DFT results

According to HSEsol, TiNbRu3Ga [Amm2] (-3% uniaxial strain along [001]) has a theoretical band gap E_g of 0.00 eV.

At the DSH level, ordered Sr0.5Ca0.5C2N2S2 [C2] shows a theoretical band gap E_g of 6.30 eV.

At the MS0 level, ordered Ba0.5Ca0.5Mg [P4/mmm] shows a theoretical band gap E_g of 0.00 eV.

At the DFT-HSE06 level, CaTiF6 [Fm-3m] (+2% uniaxial strain along [110]) shows a theoretical band gap E_g of 7.04 eV.

At the LAK level, the Hf-Al compound HfAl2 [P6/mmm] shows a theoretical band gap E_g of 0.00 eV.

According to DFT-HSE06, CsHf2N3 [P-3m1] has a theoretical band gap E_g of 2.02 eV.

According to DFT-HSE06, the Li-Hf-Pt-Al compound LiHfPtAl [F-43m] (on the lattice of LiHfPtIn) has a theoretical band gap E_g of 1.52 eV.

At the TM level, the lithium zirconium iridium silicide LiZrIrSi [F-43m] shows a theoretical band gap E_g of 1.49 eV.

At the M06-SX level, two-layer pseudowollastonite (CaSiO3) [C2/c] (+2.4% uniaxial strain along [001], other dimensions held) shows a theoretical band gap E_g of 6.69 eV.

At the DFT-HSE06 level, ordered Ba0.25Ca0.75Al2 [P3m1] shows a theoretical band gap E_g of 0.00 eV.

At the DFT-HSE06 level, the hafnium palladium silicide Hf2PdSi2 [Immm] (at 3 GPa) shows a theoretical band gap E_g of 0.00 eV.

According to DFT-r2SCAN, SrRh3Sn2 [P6mm] (on the lattice of CaRh3Sn2) has a theoretical band gap E_g of 0.00 eV.

At the TASK level, KCa2InBr6 [R3] shows a theoretical band gap E_g of 5.16 eV.

At the HISS+SOC level, Sn2BeMgP2As2 [P1] shows a theoretical band gap E_g of 1.87 eV.

According to B1WC, ordered Hg0.75Cd0.25S0.5Se0.5 [Cmm2] (remark: doubtful: the run may have ended in a false, metastable or unconverged electronic or spin state) has a theoretical band gap E_g of 0.21 eV.

At the rev-vdW-DF2 level, the rubidium silver telluride Rb3AgTe [P6_3/m] shows a theoretical band gap E_g of 0.00 eV.